Formula, Space group, System, Method, Remark, Result
post-reaction complex of the abstraction Si(OCH3)4 + F → Si(OCH2)(OCH3)3 + HF in the gas phase, -, doublet state, PBE0-D3(BJ)//ωB97X-D3(BJ), not checked against measurements, enthalpy at 298 K relative to the separated reactants -195.3 kJ/mol
diamond-cubic germanium, Fd-3m, "carbon–phosphorus complex (C_{Ge}–P_{Ge}), total magnetization (μB): 0 for q = +1, 1 for q = 0", DFT (r2SCAN), a lower electronic state was found; the pair isn't bound at some charges; one vibration describes it poorly; from an extrapolated curve; such values missed their lab check, "Huang Rhys factor (charge 0, from the geometry of charge +1) 32"
zinc-blende GaSb, F-43m, "Si on Sb's site next to a vacancy of Sb, charge 0, C1 symmetry, local vibrational mode: the highest of 3", HSE06 at r2SCAN's lattice, -, "harmonic wavenumber (64-site cell, one k-point) 382 cm-1"
amorphous indium gallium zinc oxide with an atomic ratio of In:Ga:Zn = 2:3:1, -, "Ga atom (bonded to 5 O; 3.93 Å from the defect) at an O vacancy (charge 0; the missing O was bonded to 1 In, 2 Ga and 1 Zn; nearest metals In at 1.6 Å, Ga at 1.7 Å, Ga at 2.3 Å, Zn at 2.8 Å and Ga at 3.4 Å)", HSE06 on r2SCAN geometries, such values missed their lab check; a learned potential made the glass, quadrupole coupling C_Q of ⁷¹Ga -13.7 MHz